DFT results

OH-covered m-HfO₂(-111) (terminal hydroxyls: 2.3 nm⁻², bridging hydroxyls: 2.3 nm⁻²), reaction Mo(CO)6 → Mo(CO)5* + CO, slab cell with a surface area of 1.31 nm²; r2SCAN+rVV10; Bader partial charge on the reacting O atom in the transition-state structure: -1.26 e; Bader partial charge on the reacting Mo atom in the transition-state structure: 1.48 e; Bader partial charge on the reacting C atom in the transition-state structure: 1.13 e